Simulation summary

[MACE-MPA-0 (machine-learned potential)] Ge2Hf2Ru3SiZr (Amm2) (remark: doubtful: the cell and its end members may not have kept one structure): excess enthalpy over a mechanical mixture of P-62m Hf3Ru3Ge2Si and P-62m Zr3Ru3Ge2Si = -0.508 meV atom⁻¹
[MACE-MPA-0 (machine-learned potential)] HfZr2Ru3Ge2Si (Amm2) (remark: doubtful: the cell and its end members may not have kept one structure): excess enthalpy over a mechanical mixture of P-62m Hf3Ru3Ge2Si and P-62m Zr3Ru3Ge2Si = -0.386 meV atom⁻¹